Within DD-RSH-CAM, a silicon interstitial defect (Siᵢ) in 3C-GaP (remark: the guest may have taken a host atom's site) is found to have a distance from the Si atom to its nearest neighbour, P (charge 0) of 2.23 Å, a distance from the Si atom to its nearest neighbour, P (charge -1) of 2.33 Å and a distance from the Si atom to its nearest neighbour, Ga (charge -2) of 2.32 Å.